Simulation summary

The (Al(Si) + Sc(Si)) complex in 4H-SiC (lowest-energy configuration for each charge state) was studied in HSE06 (remark: not checked against measurements), where its P_min (q = -1, EF at VBM), lowest principal value of the elastic dipole tensor Pij (P > 0 for expansion) equals 15.3 eV, its elastic dipole tensor, middle principal component, q = -1, EF at VBM, positive if the defect expands the lattice equals 19.9 eV and its highest principal component of the elastic dipole tensor, P_max (charge state -1, Fermi level at the valence band maximum, positive for expansion of the host) equals 20.6 eV.